Calculated properties

r²SCAN gives monoclinic AgO a C46 of -7.0 GPa.

r²SCAN predicts that Ca2MgGa3Al4 (P-4m2) has a C11 of 93.9 GPa, a C12 of 43.4 GPa, a C13 of 30.0 GPa, a C33 of 137 GPa, a C44 of 41.6 GPa and a C66 of 35.0 GPa.

r²SCAN+rVV10 predicts that paraelectric SbSI has a C44 of 22.1 GPa, a C55 of 6.1 GPa and a C66 of 9.1 GPa.

r²SCAN gives AgRu(SO4)2 (C2/m) a C46 of 6.8 GPa.

r²SCAN+rVV10 gives Sr2NiGa (R3m) a C11 of 45.0 GPa, a C12 of 33.3 GPa, a C13 of 12.9 GPa, a C33 of 35.5 GPa, a C44 of 4.8 GPa and a C14 of 1.9 GPa.

r²SCAN gives Sr2Pd4GeAs3 (P-4m2) a C11 of 133 GPa, a C12 of 59.5 GPa, a C13 of 84.2 GPa, a C33 of 137 GPa, a C44 of 33.2 GPa and a C66 of 23.8 GPa.

r²SCAN predicts that VIr7 (Fm-3m) has a C11 of 599 GPa, a C12 of 235 GPa and a C44 of 286 GPa.

r²SCAN predicts that Pr2MoB2O9 (P-1) has a C24 of -19.5 GPa, a C25 of 4.7 GPa, a C26 of -18.8 GPa, a C34 of 0.5 GPa, a C35 of -0.9 GPa and a C36 of -8.5 GPa.

r²SCAN gives η-carbide-type Mo3Co3N a C11 of 419 GPa, a C12 of 176 GPa and a C44 of 97.3 GPa.

r²SCAN+rVV10 predicts that C8H4O8Pb2 (P-1) has a C44 of 22.7 GPa, a C55 of 15.2 GPa, a C66 of 31.2 GPa, a C14 of 4.6 GPa, a C15 of 11.8 GPa and a C16 of 6.3 GPa.

r²SCAN gives ScIrF6 (R-3) a C15 of 5.6 GPa.

r²SCAN+U predicts that FeIn2TiO6 (P1) has a C44 of 49.3 GPa, a C55 of 55.2 GPa, a C66 of 71.1 GPa, a C14 of -4.4 GPa, a C15 of -1.9 GPa and a C16 of 3.0 GPa.

r²SCAN gives MgRh6SiSb3 (P-6m2) a C11 of 213 GPa, a C12 of 180 GPa, a C13 of 134 GPa, a C33 of 232 GPa and a C44 of 61.6 GPa.

r²SCAN gives NbRh4Al5 (P4/mmm) a C11 of 347 GPa, a C12 of 119 GPa, a C13 of 139 GPa, a C33 of 290 GPa, a C44 of 126 GPa and a C66 of 97.2 GPa.

r²SCAN predicts that Tb2GeB2O8 (Pbcn) has a C44 of 78.0 GPa, a C55 of 72.9 GPa and a C66 of 93.2 GPa.

r²SCAN+rVV10 gives Er7IrI12 (R-3) a C15 of -0.5 GPa.

r²SCAN predicts that Cs2ZrW3O12 (C2) has a C46 of 15.8 GPa.

r²SCAN gives AgCuHgSiS4 (I-4) a C11 of 94.7 GPa, a C12 of 64.3 GPa, a C13 of 61.1 GPa, a C33 of 85.1 GPa, a C44 of 28.3 GPa and a C66 of 32.5 GPa.

r²SCAN+rVV10 predicts that C7H6N6O6 (P-1) has a C11 of 36.1 GPa, a C12 of 15.3 GPa, a C13 of 19.9 GPa, a C22 of 25.9 GPa, a C23 of 15.4 GPa and a C33 of 41.2 GPa.

r²SCAN+U gives MnAs2O7 (P21) a C11 of 152 GPa, a C12 of 46.4 GPa, a C13 of 47.2 GPa, a C22 of 94.8 GPa, a C23 of 60.9 GPa and a C33 of 101 GPa.

r²SCAN+U predicts that NiSO4 (Pmn21) has a C44 of 59.2 GPa, a C55 of 59.9 GPa and a C66 of 56.0 GPa.

r²SCAN+U gives NbV3O8 (Cm) a C46 of -8.4 GPa.

r²SCAN gives BaCaPdO3 (C2/m) a C46 of 12.5 GPa.

r²SCAN+U gives FeCr2IrO8 (Cmmm) a C44 of 133 GPa, a C55 of 92.3 GPa and a C66 of 31.9 GPa.